isolated GaN(0001) slab of 7 cation planes built from the P6_3mc wurtzite phase, 2×2 cell (35 Å²), OH⁻ on the +P face and H⁺ on the −P face, 3 each, 1 Sc-for-Ga substitution(s) in the outermost cation layer at the −P surface; r²SCAN+rVV10 (remark: not checked against measurements); solution energy (taking up rock-salt ScN and giving off wurtzite GaN) 1.276 eV per Sc